Simulation summary

At the DFT-HSE06 level, the (0 0 1) face of SrMgGe (space group #62) (4.2 Å film) shows an E_vac − E_VBM of 2.50 eV. According to DFT-r2SCAN, the (1 0 0) face of NpOS (space group #129) (9.4 Å film) has an E_vac − E_VBM of 5.01 eV. At the BEEF-vdW level, the (0 0 1) face of BaHfSe3 (space group #63) (10.4 Å film) shows an E_vac − E_VBM of 4.96 eV. At the DFT-PBEsol level, the (1 0 0) face of AgCuHgSiS4 (space group #82) (8.3 Å film) shows an E_vac − E_VBM of 5.65 eV. According to DFT-r2SCAN, a sheet of WMoS3Se (remark: doubtful) has an E_vac − E_VBM of 6.08 eV. According to rMS-RPBEl, the (1 0 0) face of H2InPO5 (space group #2) (10.4 Å film) has an E_vac − E_VBM of 6.52 eV. According to DFT-r2SCAN, the (0 0 1) face of BaTiS4 (space group #15) (5.6 Å film) has an E_vac − E_VBM of 5.38 eV. According to DFT-HSE06, the (1 1 0) face of Ag2HgGeS2Te2 (space group #42) (12.0 Å film) has an E_vac − E_VBM of 5.88 eV. According to AM05, a sheet of ScSb5Se6Te3 (remark: doubtful) has an E_vac − E_VBM of 4.73 eV. At the rev-vdW-DF2 level, a two-dimensional crystal of CaTlSCl (space group #160) (1 layer) (remark: doubtful) shows an E_vac − E_VBM of 7.17 eV. At the DFT-HSE06 level, the (11-20) face of Pb5Se2Te3 (space group #166) (6.7 Å film) shows an E_vac − E_VBM of 4.69 eV. According to r2SCAN+SOC, the (0 1 0) face of CuBSSe (space group #9) (3.6 Å film) has an E_vac − E_VBM of 5.69 eV.